DFT results

reaction MoO2(acac)2* → MoO2(CH3C(O)CC(CH3)O)(acac)* + H* on Mo(110), acac: acetylacetonate; harmonic transition-state theory on optB88-vdW//rev-vdW-DF2 (remark: the same calculation in rev-vdW-DF2 missed its lab check on barriers; close to its periodic image, so may depend on the cell's size); log10 of the reverse rate coefficient in s⁻¹ per surface site at 300 °C, for unit coverages of the reacting species -1.1
platinum dialuminide (Fm-3m, no. 225), O_{i} migration, p(H2O) = p(H2) = 1 bar, assuming a dilute solution and no compound formation; r2SCAN+rVV10 + harmonic transition-state theory on rescaled r2SCAN geometries and vibrations (remark: not checked against measurements; a lower, broken-up form of the interstitial isn't counted); log₁₀ of the permeability Φ (atoms m⁻¹ s⁻¹) at 100 °C 10.2; log₁₀ of the permeability Φ (atoms m⁻¹ s⁻¹) at 400 °C 14.8; log₁₀ of the permeability Φ (atoms m⁻¹ s⁻¹) at 800 °C 17.1
O(2×2)/Ru(0001) surface with hcp-site O at 1/4 ML coverage, surface Ru atom (bonded to O and 9 Ru, and to N of the adsorbate; 0.9 Å below the adsorbate-free surface's top heavy atom; one of 2 alike) beside the adsorbed product of the step Ti(NMe2)4 → Ti(NMe2)3* + NMe2*, surface coverage 0.99 nm⁻²; r2SCAN ΔSCF on r2SCAN+rVV10 geometries (remark: its lab check passed, but had no case like this; the product may have lower forms); ruthenium 3d5/2 electron binding energy below the Fermi level after calibration against a single experimental peak 280.17 eV; ΔE_B(Ru 3d5/2) relative to the substrate line 0.17 eV; initial-state part of BE(Ru 3d5/2) − BE(substrate Ru 3d5/2) 0.16 eV; final-state term of ΔE_B(Ru 3d5/2) relative to the substrate peak 0.01 eV
NiAl(110)/SiO2(0001) coincidence interface (α-quartz, O-terminated), Mn on Al site, solute on an Al site 1.2 Å from the interface, one per 1.74 nm², 15:8 cell match, 30° rotation, SiO2 strain 2.9% and 0.8%; r2SCAN (remark: not checked against measurements; an idealized interface, with no sites tried inside the SiO2; the partner has distorted); E_seg relative to a substitutional site in bulk NiAl (negative if bound) -0.18 eV
cobalt monosilicide (P213, no. 198), freestanding 1.24 nm (110) film, 24-atomic-layer slab, Si-terminated on both sides, each cut 0.58 Å above the next Co/Si layer, transport along [001] at 300 K; PBEsol on rescaled r2SCAN geometries (remark: not checked against measurements; functionals differ widely on its moments); G_ball/W 4.68 G₀/nm; Sharvin conductance per unit area 0.292 ×10¹⁵ S/m²; ballistic conductance per unit area normalised by its bulk value 3.86; bulk-normalized conductivity (CRTA, same τ as bulk) 3.14; G↑/(G↑ + G↓) in the ballistic limit (↑ = majority spin) 59 %
sapphire (aluminium oxide), aluminum-site bismuth; HSE06 (remark: spin-orbit coupling matters here, and is left out; a charge may not be stable; the host's gap may be too narrow); (-/0) acceptor level above the valence band 7.03 eV; (-/0) acceptor level below the conduction band 1.08 eV; (2-/-) double acceptor level above the valence band 7.21 eV; (2-/-) double acceptor level below the conduction band 0.90 eV
reaction AlH3(N(CH3)3)* → AlH2(N(CH3)3)* + H* on Al/Ni-terminated NiAl(110) precovered with 22.4 Ni per nm², lateral cell area: 0.94 nm²; optB88-vdW//rev-vdW-DF2 (remark: the same calculation in rev-vdW-DF2 missed its lab check on clean surfaces' barriers; a bond is so stretched that an adsorbate may be little more than its pieces; an adsorbed state may be short-lived; it may split as it lands); E_a from the adsorbed reactant 0.01 eV
α-As2Te3 (C2/m), interstitial Mg; DD-RSH-CAM; shortest Mg–Te separation, defect charge +2 2.89 Å